Computed values

When a surface Si atom (bonded to 3 O, and to Cl of the adsorbate; 2.3 Å below the adsorbate-free surface's top heavy atom) beside reacted Cl2 (split into CH3Cl (with CH3 from the slab, with no bond to the surface) and Cl (on Si)) on α-cristobalite SiO2(101) surface with 4.9 Si-CH3 groups per nm² (coverage 0.61 per nm²) is calculated with r²SCAN on r²SCAN+rVV10 geometries (remark: other products may be lower), the Bader charge of Si (ground state) is 3.17 e and the Bader charge of Si (with the core hole, counting its charge) is 3.25 e. When a Si atom (in Cl5Si2; bonded to 2 Cl and Si, and to Co of the surface) of reacted Si2Cl6 (split into Cl5Si2 (on Co) and Cl (on Co and Si)) on bare CoSi2(111), ending in a Si-Co-Si trilayer (coverage 0.91 per nm²) is calculated with r²SCAN on r²SCAN+rVV10 geometries (remark: other products may be lower), the Bader charge of Si (ground state) is 1.52 e, the Bader charge of Si (with the core hole, counting its charge) is 0.58 e and the adsorbate's gain of Bader electrons with the core hole (which overstates the charge transfer) is 0.95. We ran r²SCAN on r²SCAN+rVV10 geometries on a surface Si atom (bonded to 3 N, and to N of the adsorbate; 0.1 Å below the adsorbate-free surface's top heavy atom) beside the adsorbed product of the step SiMe3(NMe2) → SiMe3* + NMe2* on clean β-Si3N4(0001) slab (coverage 0.67 per nm²) (remark: the surface is metastable, as it has a lower form; the product may have lower forms) and found that its Bader charge of Si (ground state) is 3.07 e and its Bader charge of Si (with the core hole, counting its charge) is 2.99 e. We ran r²SCAN on r²SCAN+rVV10 geometries on a surface Si atom (bonded to H and 2 Si, and to Br of the adsorbate; level with the adsorbate-free surface's top heavy atom; one of 2 alike) beside reacted Br2 (split into 2 × Br (on Si)) on Si(100)-(2×1):H with H–Si–Si–H dimers (coverage 0.85 per nm²) (remark: other products may be lower) and found that its Bader charge of Si (ground state) is 1.05 e, its Bader charge of Si (with the core hole, counting its charge) is -0.03 e and its range of the initial-state Si 2p3/2 shifts over the like atoms (highest less lowest) is 0.13 eV. When substitutional Si on the W site in amorphous W36Si14N50 (mean over sites) is calculated with r2SCAN (remark: a learned potential made the glass), the Bader charge of Si is 2.00 e, the Bader volume of Si is 8.1 Å³, the magnetic moment of Si is 0.0 μB and the distance from Si to its nearest atom is 1.76 Å. We ran r2SCAN on a native silicon interstitial (Si_i) in 4H-SiC (4H polytype, charge 0, on the Si site with 4 C at 1.89 to 1.90 Å, atom: Si with 3 C at 1.78 to 1.97 Å and 4 Si at 2.15 to 2.40 Å, part of the defect) and found that its Bader charge of Si (ground state) is 1.47 e. When a Si atom (bonded to O and 3 C) of intact adsorbed SiMe3(OMe) on bare Cu(111) (coverage 1.14 per nm²) is calculated with r²SCAN on r²SCAN+rVV10 geometries (remark: the hole is probably overscreened in this small cell), the Bader charge of Si (with the core hole, counting its charge) is 2.20 e and the adsorbate's gain of Bader electrons with the core hole (which overstates the charge transfer) is 0.31. When Si on As's site at the extrinsic stacking fault on (111) in GaAs in F-43m (charge -1) is calculated with r²SCAN (VASP), the Bader charge of Si (on the site nearest the fault plane) is -0.1 e, the shortest Si-Ga distance (on the site nearest the fault plane) is 2.377 Å, the displacement of Si off its site (on the site nearest the fault plane) is 0.00 Å, the Bader charge of Si (far from the fault) is -0.1 e, the shortest Si-Ga distance (far from the fault) is 2.376 Å and the displacement of Si off its site (far from the fault) is 0.00 Å. When a surface Si atom (bonded to 4 Ni and Si, and to Ga of the adsorbate; 0.2 Å above the adsorbate-free surface's top heavy atom; one of 2 alike) beside reacted GaCl3 (split into Cl2Ga (on Ni and Si) and Cl (on Si)) on clean NiSi(010) (Pnma setting, b the shortest axis) (coverage 0.89 per nm²) is calculated with r²SCAN on r²SCAN+rVV10 geometries (remark: the thin slab distorts; the surface is metastable, as it has a lower form; other products may be lower), the Bader charge of Si (ground state) is 0.17 e and the Bader charge of Si (with the core hole, counting its charge) is -0.59 e.